Simulation summary

At the r2SCAN+rVV10 level, the clean Ta-terminated θ-TaN(0001) surface with an adsorbed Ag_2 cluster (lowest-energy structure found, unreacted with the surface) (remark: this method missed its lab check; the program warned about an electronic state; the slab's magnetism may be an artefact) shows a binding energy per atom against isolated adatoms (positive if bound) of -0.01 eV, an energy to detach one atom as an isolated adatom of -0.02 eV, an energy per atom relative to the bulk metal of -0.30 eV and a binding energy per atom against free atoms (positive if bound) of 3.47 eV.
At the optB88-vdW//rev-vdW-DF2 level, the reaction CH2CHCO* + O* → CHCHCO* + OH* on Ru(0001) (remark: not checked against measurements) shows a reaction energy (each species adsorbed separately) of 0.38 eV.